cubic tantalum (Ta) (Im-3m, No. 229), [110], [001] shear strain component = +3.38% by PET-OMAD-S (machine-learned potential) => ΔE vs. the undeformed cell 2.020 meV atom⁻¹, shear stress 1.071 GPa
orthorhombic MnFeCo2Ni4 (Pmm2, No. 25), (010) in-plane biaxial strain of +1%, no out-of-plane cell relaxation by PET-OMat-S (machine-learned potential) => ΔE vs. the undeformed cell 2.568 meV atom⁻¹, mean in-plane stress (negative in compression) 3.635 GPa
monoclinic ZrGe2SiO8 (C2, No. 5), (001)-plane biaxial strain: -3% by GGA-PBE => ΔE vs. the undeformed cell 2.330 meV atom⁻¹, mean in-plane stress (negative in compression) -0.701 GPa
monoclinic In2Ga2Se3Te (Cm, No. 8), (100)-plane biaxial strain: +1% by PBE+D3(BJ) => ΔE vs. the undeformed cell 1.439 meV atom⁻¹, mean in-plane stress (negative in compression) 0.803 GPa
rhombohedral Al4As3Sb (R3m, No. 160), (0001)-plane biaxial strain: -1% by GFN1-xTB (tight binding) => ΔE vs. the undeformed cell 1.796 meV atom⁻¹, mean in-plane stress (negative in compression) -1.295 GPa
1T-hafnium disulfide (P-3m1, No. 164), [1-100], [0001] shear strain component = +1.5% by PBE+D3(BJ) => ΔE vs. the undeformed cell 0.185 meV atom⁻¹, shear stress 0.188 GPa
tetragonal yttrium oxide (Y2O3) (P-421c, No. 114), (110)-plane biaxial strain: +1.6% by CHGNet 0.3.0 (machine-learned potential) => ΔE vs. the undeformed cell 3.514 meV atom⁻¹, mean in-plane stress (negative in compression) 1.843 GPa
trigonal Al3SbAs2 (P3m1, No. 156), (0001)-plane biaxial strain: -1.5% by MACE-MPA-0 (machine-learned potential) => ΔE vs. the undeformed cell 4.693 meV atom⁻¹, mean in-plane stress (negative in compression) -2.025 GPa
monoclinic zirconium tetrabromide (ZrBr4) (P2/c, No. 13), (001)-plane biaxial strain: +1.5% by rev-vdW-DF2 => ΔE vs. the undeformed cell 0.733 meV atom⁻¹, mean in-plane stress (negative in compression) 0.284 GPa
monoclinic YLuSi2O7 (C2/m, No. 12), (100)-plane biaxial strain: -1% by PET-OMat-S (machine-learned potential) => ΔE vs. the undeformed cell 1.728 meV atom⁻¹, mean in-plane stress (negative in compression) -2.137 GPa
rhombohedral Li2GaAlGe2 (R3m, No. 160), [11-20], [0001] shear strain component = +5.4% by GGA-PBE => ΔE vs. the undeformed cell 6.999 meV atom⁻¹, shear stress 2.241 GPa
LuNi4Sn (F-43m), +0.5% biaxial strain in the (001) plane by MACE-MPA-0 (machine-learned potential) => ΔE vs. the undeformed cell 0.262 meV atom⁻¹, mean in-plane stress (negative in compression) 0.589 GPa